Calculated properties

Experimentally, bulk ZnO (zinc blende, F-43m) has a band gap of 3.27 eV. Within PBE0@PBE, the (110) surface of ZnO (F-43m) (9.7 Å film) is found to have a calculated VBM–CBM gap of 3.5 eV.

monoclinic ordered BiSbSe1.5TeS0.5 (Cm, no. 8) was studied in PBE+D3(BJ), where its crystal density equals 6.910 g/cm^3, its average nearest-neighbor distance ⟨d_NN⟩ equals 2.854 angstrom, its a-axis length equals 19.38 angstrom, its cell parameter along the b axis equals 4.134 angstrom, its cell length c equals 7.166 angstrom and its cell angle beta (conventional cell) equals 97.15 degrees.

In3GaP2Sb2 (Fmm2) was studied in PET-MAD-S 1.6 (machine-learned potential), where its cell volume per atom equals 29 Å^3/atom.

Within DFT-PBEsol, the (110) surface of YAuPb (F-43m) (9.5 Å film) is found to have an average DOS within approximately ±0.2 eV of the Fermi level of 0.487 states/eV per atom.

In experiments on WSi2 (I4/mmm), the work function is 4.62 eV. a tetragonal WSi2(001) slab (I4/mmm, no. 139) (15.7 Å thick film) was studied in DFT (LDA), where its electron work function equals 4.7 eV.

Within PET-OMat-S (machine-learned potential), monoclinic HfTi5N6 (P2/m, no. 10) is found to have an incompressibility of 263 GPa.

Within DFT-PBEsol, InAlO3 (R3c) is found to have a hole effective mass (harmonic mean over directions) of 2.688 m_0, a Hill-averaged shear modulus G_H of 101.8 GPa, an aggregate Young's modulus Y (VRH) of 257.2 GPa, an elastic modulus C11 of 376.0 GPa, an elastic modulus C12 of 155.3 GPa and an elastic modulus C13 of 92.38 GPa.

Within DFT-PBE, a (001) slab of HfO2 (roughly 8 Å in thickness, outermost Hf sites occupied by W) is found to have an average nearest-neighbor distance ⟨d_NN⟩ of 1.945 angstrom, a thickness between the outermost atoms of 6.120 angstrom and a nearest-neighbour separation between a substitutional atom and the host film of 1.871 angstrom.

monoclinic NiCu2Au (P2/m, no. 10) was studied in DFT (LDA), where its ΔH_mix relative to NiCu3 (R-3m) and NiAu3 (R-3m) equals 22.63 meV atom⁻¹.

Within PW91, an orthorhombic IrCo3(110) slab (Cmc21, no. 36) (4.4 Å thick film) is found to have a magnetic moment of 1.7 Bohr magnetons per atom.

a rhombohedral ordered Sn0.5Ge0.5(0001) slab (R-3m, no. 166) (21.5 Å slab, dangling bonds saturated with H) was studied in DFT-PBEsol (remark: doubtful: it includes the strain energy of another functional's geometry), where its E_surf with the bulk solid and H2 molecules as reference states equals 0.438 J m⁻².

Within PET-OMat-S (machine-learned potential), a monoclinic ordered Ga0.5Al0.5As(100) slab (C2, no. 5) (20.3 Å thick film) is found to have an E_surf of 0.6 J m⁻².

Within revPBE, the (11-20) surface of CaFCl (P63/mmc) (7.8 Å film) is found to have an ionization energy of 6.9 eV.

a monoclinic ScCu2InO4(010) slab (C2/m, no. 12) (4.9 Å thick film) was studied in DFT-PBEsol, where its electron affinity χ equals 3.7 eV.

Within PET-OMat-S (machine-learned potential), cubic Y3HoN4 (Pm-3m, no. 221) is found to have an incompressibility of 156 GPa.

a hexagonal LuAl3(0001) slab (P63/mmc, no. 194) (6.9 Å thick film) was studied in BLYP, where its electron work function equals 3.1 eV.